DFT results

SrTaN2 (R-3m) / GGA-PBEsol / enthalpy of formation -1.2 eV per atom
ordered Ga2Te0.5Se2.5 (P1) / r²SCAN / enthalpy of formation -0.6 eV per atom
ordered Cd0.75Zn0.25Se0.5Te0.5 (Amm2) / GGA-PBEsol / enthalpy of formation -0.5 eV per atom
CsKLi2ZrSe4 (P2) / AM05 (remark: doubtful: it includes the strain energy of another functional's geometry) / enthalpy of formation -1.3 eV per atom
V4CrMo5 (Amm2) / MACE-MPA-0 (machine-learned potential) / enthalpy of formation -0.1 eV per atom
Ca2CuPd3 (R-3m) / MACE-MPA-0 (machine-learned potential) / enthalpy of formation -0.6 eV per atom
Ca2O6SbY (R3) / GGA-PBEsol / enthalpy of formation -2.8 eV per atom
Ag3Au2Ir (P4/mmm) / r2SCAN+rVV10+SOC (remark: doubtful: it includes the strain energy of another functional's geometry) / enthalpy of formation 0.1 eV per atom
BiNa2O4Y (P2/m) / GGA-PBEsol / enthalpy of formation -2.1 eV per atom
B6Mo2Ta3W (C2) / rev-vdW-DF2 (remark: doubtful: it includes the strain energy of another functional's geometry) / enthalpy of formation -0.6 eV per atom
B2CuTi2 (Cmmm) / DFT-LDA (remark: doubtful: it includes the strain energy of another functional's geometry) / enthalpy of formation -0.7 eV per atom
KCaP (P4/nmm) / PET-MAD-S 1.6 (machine-learned potential) / enthalpy of formation -1.0 eV per atom
AuCsSeTeZn (C2/m) / BEEF-vdW / enthalpy of formation -0.7 eV per atom
In2Al4AsPSb4 (Cm) / LAK (remark: doubtful: it includes the strain energy of another functional's geometry) / enthalpy of formation -0.3 eV per atom
AgCaNaS4Sn (I-4) / vdW-DF3-opt2 / enthalpy of formation -1.0 eV per atom
ordered MgSn2S2.5Se0.5 (Pmm2) / HSE / enthalpy of formation -0.7 eV per atom
BeSe2Zn (Pmc21) / MS1 / enthalpy of formation -0.8 eV per atom
PtRhAl2 (I-4m2) / SevenNet-l3i5 (machine-learned potential) / enthalpy of formation -1.0 eV per atom
BeMgSe2 (Cm) / r²SCAN / enthalpy of formation -1.1 eV per atom
CdPd (Pnma) / SevenNet-0 (machine-learned potential) / enthalpy of formation -0.4 eV per atom
Cs2HgSe (Fm-3m) / WC / enthalpy of formation -0.8 eV per atom
SbTaTi2 (P4/mmm) / GGA-PBEsol / enthalpy of formation -0.4 eV per atom
Se8Sn3Te (R-3m) / r2SCAN+D3(BJ)-ATM / enthalpy of formation -0.3 eV per atom
Pt3Si (Pm-3m) / r²SCAN / enthalpy of formation -0.3 eV per atom; vs expt.: Pt3Si (phase not stated): formation enthalpy -0.5464 eV/atom